DFT results

At the r2SCAN level, rhombohedral ZrY2La in R3m, rhombohedral shows a formation energy from the elements of 0.10 eV atom⁻¹.